Calculated properties

Li2MgSnTe4 [I-4]
functional: hybrid DFT (HSE06)
calculated E_g^dir: 2.19 eV

HfW2N [I4/mmm]
functional: DFT (r2SCAN)
E_compound − E_competing phases: 11 meV atom⁻¹
D(E_F): 0.38 per eV per atom

PbWO4 [P2/c]
functional: r2SCAN+rVV10
net spin moment: 0.00 μB/atom

CuAl2Sn2P5 [Imm2]
functional: a learned potential, on a structure that the potential relaxed and DFT didn't
equilibrium volume V_0 from ML force field relaxation only (no DFT relaxation): 21.45 Å3/atom
energy of formation ΔE_f from a machine-learned interatomic potential at the geometry optimized with that potential rather than DFT: -0.343 eV atom⁻¹
energy relative to competing phases from a machine-learning potential, on a geometry optimized with the potential but not with DFT: 26 meV atom⁻¹

α-copper gallium oxide
functional: r2SCAN+rVV10 with independent particles and HSE06's gap, at 589 nm
optical birefringence at λ = 589 nm (provided ħω is below the direct bandgap): 0.284
refractive index at 589 nm (for photon energies below the direct gap): 2.22

Sc4GeAs3 [Pm-3m]
functional: DFT (r2SCAN)
heat of formation: -1.35 eV atom⁻¹

As3KZn4 [R-3m]
functional: DFT (r2SCAN)
heat of formation: -0.38 eV atom⁻¹

Li2MnBr6 [P-31m]
functional: r2SCAN+U
atomic volume: 24.5 Å3/atom

clinopyroxene CaGe2O6Zn
functional: an independent-particle absorption spectrum (r2SCAN, shifted to HSE06's gap)
birefringence value (Δn) at λ = 589 nm: 0.050
RI at 589 nm: 1.83
calculated absorption onset offset E_onset − E_g: 0.51 eV

Ba6B14O27 [C2]
functional: DFT (r2SCAN)
net spin moment: 0.00 μB/atom

Ge3Ir2Te3 [R-3]
functional: r2SCAN+rVV10
ρ: 9.04 g/cm^3
E_compound − E_competing phases: 36 meV atom⁻¹
cohesive energy: 4.72 eV atom⁻¹

ClI2NbO [C2]
functional: r2SCAN+rVV10
frequency of the lowest-lying optical mode: 34 cm^-1
maximum zone-center phonon frequency with LO-TO splitting: 729 cm^-1
total hyperbolic bandwidth: 291 cm^-1
lowest IR-active phonon frequency: 86 cm^-1